LDA gives a SnS-type single-layer SnSiSSe (top sublayer Si + Se, bottom sublayer Sn + S) (uniform polarization reversal at fixed lattice) (remark: not checked against measurements) a switching energy barrier of 46.44 meV per 4-atom cell.

GGA-PBEsol gives a SnS-type single-layer PbGeSSe (top sublayer Ge + S, bottom sublayer Pb + Se) (uniform polarization reversal at fixed lattice) (remark: not checked against measurements) a switching energy barrier of 178.50 meV per 4-atom cell.